Simulation summary

PBEsol run on Ir-Cu-Ga compound IrCuGa2 (P4/mmm) finished: formation enthalpy = -0.21 eV atom⁻¹
GFN1-xTB (tight binding) run on 2H-carborundum, under uniaxial strain of +1.2% in the [0001] direction finished: total energy per atom referenced to zero strain = 2.195 meV/atom, uniaxial stress (tension positive) = 5.218 GPa
r2SCAN run on hcp Li (P63/mmc) finished: bulk modulus K = 13 GPa [experimental value: Li (Im-3m): bulk modulus 11.6 GPa (isothermal)]
PBE run on AlB2-type niobium diboride (P6/mmm) finished: volume = 9.3 Å³/atom